DFT results

With LAK ΔSCF on r2SCAN geometries, we obtain for a Zn atom (neighbours O at 1.94, 2.05 and 2.09 Å; H at 1.54 Å; nearest metal Ga at 2.70 Å; 1.54 Å from the defect) at an O vacancy holding one H (charge -1; as H on metal; the missing O was bonded to 2 In and 2 Zn; nearest metals In at 1.7 Å, Zn at 1.8 Å, In at 2.1 Å, Zn at 2.3 Å and Ga at 3.4 Å) in a-InGaZnO₄ at a low density of 5.24 g/cm³ (remark: not checked against measurements; a learned potential made the glass; it may ionize in a larger cell; metals trap two of the electrons, and in HSE06 such forms are almost never as stable as charge +1; without the cell's charged background, about 0.2 eV higher per unit of positive charge) a Zn 2p chemical shift in binding energy, referenced to the average of all Zn sites in the defect-free film of -0.59 eV.